Computed values

1. Ti4BBi2 (space group I4/mcm): DFT-r2SCAN computed fundamental gap including spin–orbit effects 0.00 eV
2. Y3Mg3PtZn2 (space group P-62m, No. 189): DFT-r2SCAN computed fundamental gap including spin–orbit effects 0.00 eV
3. CaRhPdSn2 (space group P4/nmm, No. 129): DFT-r2SCAN computed fundamental gap including spin–orbit effects 0.00 eV
4. VPt2Zn (space group I4/mmm, No. 139): DFT-r2SCAN computed fundamental gap including spin–orbit effects 0.00 eV